| Crystal | Space group | System | Theory | Remark | Result |
|---|---|---|---|---|---|
| α-Ti | #194 | - | PBEsol+DMFT | - | largest local d moment surviving at long times in the paramagnet 0.141 Bohr magnetons; instantaneous d-shell moment (maximum over sites) 1.679 Bohr magnetons; QP mass enhancement 1.216 |
| Co3CuNi4 | P4/mmm | - | PBEsol+DMFT | - | largest local d moment surviving at long times in the paramagnet 1.112 Bohr magnetons; instantaneous d-shell moment (maximum over sites) 1.698 Bohr magnetons; QP mass enhancement 2.558 |
| Fe2PtNi4 | #44 | - | PBEsol+DMFT | - | largest local d moment surviving at long times in the paramagnet 2.346 Bohr magnetons; instantaneous d-shell moment (maximum over sites) 2.653 Bohr magnetons |
| MoPt2Se3Te3 | #8 | - | PBEsol+DMFT | - | largest local d moment surviving at long times in the paramagnet 1.928 Bohr magnetons; instantaneous d-shell moment (maximum over sites) 2.493 Bohr magnetons |
| WTi2IrO8 | Cmm2 | at 15 GPa | PBEsol+DMFT | - | largest local d moment surviving at long times in the paramagnet 0.037 Bohr magnetons; instantaneous d-shell moment (maximum over sites) 1.195 Bohr magnetons; QP mass enhancement 1.020 |
| MnMoO4 | #125 | - | PBEsol+DMFT | not the ground state | largest local d moment surviving at long times in the paramagnet 4.830 Bohr magnetons; instantaneous d-shell moment (maximum over sites) 4.848 Bohr magnetons |
| FeCo3Zn4 | #123 | using the FeCo3Al4 cell parameters | PBEsol+DMFT | - | largest local d moment surviving at long times in the paramagnet 1.800 Bohr magnetons; instantaneous d-shell moment (maximum over sites) 2.246 Bohr magnetons; QP mass enhancement 3.048 |
| Ni2W2Si3Ge | #99 | shear strain of +1.5% between the [100] and [001] directions | PBEsol+DMFT | - | largest local d moment surviving at long times in the paramagnet 0.054 Bohr magnetons; instantaneous d-shell moment (maximum over sites) 0.971 Bohr magnetons; QP mass enhancement 1.056 |
| L10 CoPt | - | +4.5% (001) biaxial strain | PBEsol+DMFT | - | largest local d moment surviving at long times in the paramagnet 1.527 Bohr magnetons; instantaneous d-shell moment (maximum over sites) 1.889 Bohr magnetons; QP mass enhancement 3.826 |
| LaFe2Zn2C | #123 | - | PBEsol+DMFT | - | largest local d moment surviving at long times in the paramagnet 0.765 Bohr magnetons; instantaneous d-shell moment (maximum over sites) 1.929 Bohr magnetons; QP mass enhancement 1.817 |
| Ti3Co13 | #187 | pressure: 8 GPa | PBEsol+DMFT | - | largest local d moment surviving at long times in the paramagnet 0.564 Bohr magnetons; instantaneous d-shell moment (maximum over sites) 1.615 Bohr magnetons; QP mass enhancement 1.744 |
| Mg3Y4Co2 | #10 | uniaxial strain ∥ [100]: -1.5% | PBEsol+DMFT | - | largest local d moment surviving at long times in the paramagnet 0.208 Bohr magnetons; instantaneous d-shell moment (maximum over sites) 1.410 Bohr magnetons; QP mass enhancement 1.150 |